DFT results

Crystal  Space group  System  Theory  Remark  Result
PdPtCoTe6  P312, No. 149  -  PBEsol+DMFT  -  largest lasting moment of a d shell in the paramagnet 0.076 μB; largest instantaneous moment of a d shell 1.313 μB; mass enhancement of the quasiparticles 1.061
Nb4Mo3Ir2  P-3m1, No. 164  -  DFT-PBEsol  -  density of states within about 0.2 eV of the Fermi level 0.897 states/eV per atom
ZrPtS4  P2/m, No. 10  +2% biaxial strain in the (100) plane  r²SCAN+D3(BJ)  -  hole mass (harmonic mean over directions) 0.716 m_e; energy relative to the unstrained cell 7.268 meV/atom; mean in-plane stress, positive in tension 2.836 GPa
Mg4IrPtAl2  P-6m2, No. 187  at 4 GPa  DFT (LDA)  -  density of states within about 0.2 eV of the Fermi level 0.439 states/eV per atom
CSe2  P42/mnm  +0.75% shear strain between [110] and [001]  r²SCAN+D3(BJ)  doubtful  mean electron effective mass 1.13 m_e
FePtNi4  Cmmm, No. 65  +1.5% biaxial strain in the (100) plane  PBEsol+DMFT  -  largest lasting moment of a d shell in the paramagnet 2.660 μB; largest instantaneous moment of a d shell 2.852 μB
TiZnCd2In3  C2/m, No. 12  -  MACE-MPA-0 (machine-learned potential)  -  formation energy -0.01 eV/atom
Sc4SeS4  C2/m, No. 12  -  WC  -  density of states within about 0.2 eV of the Fermi level 0.454 states/eV per atom
Mn2Co2PtNi3  C2/m  -  WC  not the ground state  density of states within about 0.4 eV of the Fermi level 1.313 states/eV per atom; largest spin moment on one atom 3.018 μB
Ru2NiGe2  I4mm, No. 107  -  DFT-r2SCAN  -  volume 13.1 Å³/atom
BaVNiP2  I-4m2, No. 119  -  MACE-MPA-0 (machine-learned potential)  -  shear modulus (Hill average) 42.55 GPa; Young's modulus (Hill average) 107.6 GPa; elastic constant C11 134.9 GPa; elastic constant C12 40.15 GPa; elastic constant C13 55.67 GPa; elastic constant C33 111.4 GPa
Fe2Co3Ge  C2/m, No. 12  -  DFT-PBEsol  -  density 8.998 g/cm³; mean distance to the nearest neighbour 2.402 Å; lattice constant a 8.379 Å; lattice constant b 3.890 Å; lattice constant c 4.844 Å; β of the conventional cell 122.4 °
BaCu2O2  I41/amd, No. 141  -3% biaxial strain in the (110) plane  DFT-HSE06  -  strain normal to the (110) plane 4.587 %
Co4PtNiAl2  Cmmm, No. 65  -  EAM (force field)  without LO-TO splitting  highest zone-center phonon frequency 334 cm-1
Ba3Ga4Ge2  C2/m, No. 12  +0.75% biaxial strain in the (001) plane  MACE-MPA-0 (machine-learned potential)  -  energy relative to the unstrained cell 0.790 meV/atom; mean in-plane stress, positive in tension 0.587 GPa
AgIn8  I4/mmm, No. 139  -  PET-OMAD-S (machine-learned potential)  -  formation energy 0.03 eV/atom